La(SO4)Cl (P21/c), at 300 K by DFT (r2SCAN) → κ_L 0.99 W/(m·K), isotopically pure lattice thermal conductivity 1.0 W/(m·K), phonon thermal conductivity for a grain size of 100 nm 0.92 W/(m·K), phonon thermal diffusivity 0.53 mm²/s, anharmonic phonon linewidth as a percentage of phonon frequency (weighted by heat capacity) 3.4
Li6AgU2N6 (P-31c) by DFT (r2SCAN) → cohesive energy 4.37 eV per atom, mass density 7.03 g cm⁻³
HfZrAg3 (P4/nmm) by DFT (r2SCAN) → number of electrons outside the atoms per formula unit 0.04
La2PdCu4Ga3 (P-4m2) by DFT (r2SCAN) → elastic constant C44 19.3 GPa
ordered Hf0.5Ti1.5Fe (P4/mmm, tetragonal) by DFT (r2SCAN) → mean spins by Hirshfeld partitioning (Fe) 1.35 μB
Rb8Br4Cl3 (C2/m, monoclinic) by r²SCAN+rVV10 shifted to the HSE06 gap → refractive index in the long-wavelength limit 1.81, high-frequency dielectric constant ε_∞ 3.26, real refractive index (589 nm) 1.39, Δn(λ → ∞) 0.052, Δn(589 nm) 0.249, optical absorption edge at 1 μm⁻¹ (direct transitions only) 0.89 eV
WO3 (P21/c, monoclinic), Cl substitutional on O, 4e site (0.25, 0.18, 0.49) by r²SCAN with HSE06 band edges (remark: further charges may be stable) → (+/0) CTL above the VBM 3.07 eV
Cu0.52Zr0.48 metallic glass by DFT (r2SCAN) (remark: a learned potential made the glass; the density missed its lab check) → mean coordination by solid-angle shells 12.047, mean bond length by solid-angle shells 2.886 Å
Sc2Ni9Sn (P4/mmm) by r²SCAN + SOC → magnetocrystalline anisotropy K 0.028 MJ/m³, MCA energy 0.0033 meV per magnetic atom
Mg2SiO4 (P-3m1, trigonal), Al substitutional on Mg, 3f site at (0.5, 0, 0.5), at the chemical potential limit giving the lowest defect formation energy by r²SCAN with HSE06 band edges (remark: further charges may be stable) → formation energy with the Fermi level at midgap -0.27 eV
C17H15BF2N2O2 (P-1, triclinic) by r²SCAN+rVV10 shifted to the HSE06 gap → photovoltaic efficiency limit of a 0.5 μm film from direct optical transitions 9.2 %
V4Cr2Ga (R-3m, rhombohedral) by r²SCAN + SOC → orbital moment of Cr for c-axis magnetisation -0.016 μB, Cr orbital magnetic moment (spin quantization axis along a) -0.016 μB
Ca2Ag3Au2 (C2/m, monoclinic), Mössbauer hyperfine parameters of 197Au by DFT (r2SCAN) → quadrupole splitting ΔE_Q of Au -2.80 mm/s, Au-site V_zz -23.8 ×10²¹ V/m², gold electric field gradient (EFG) asymmetry parameter 0.83
Co0.59Ni0.22Hf0.19 metallic glass by DFT (r2SCAN) (remark: a learned potential made the glass; the density missed its lab check) → mean coordination by solid-angle shells 12.235, mean bond length by solid-angle shells 2.604 Å
SrNi2V2O8 (R-3, rhombohedral), at 300 kelvin by r²SCAN+U → phonon thermal conductivity for a grain size of 100 nm 1.8 W/(m·K), phonon thermal diffusivity 0.76 mm²/s, anharmonic phonon linewidth as a percentage of phonon frequency (weighted by heat capacity) 3.5
BAsO3 (P21/c, monoclinic) by r²SCAN+rVV10 → one-dimensional r.m.s. amplitude of vibration of boron atoms at 298 K 0.100 Å, one-dimensional r.m.s. amplitude of vibration of arsenic atoms at 298 K 0.097 Å, one-dimensional r.m.s. amplitude of vibration of oxygen atoms at 298 K 0.118 Å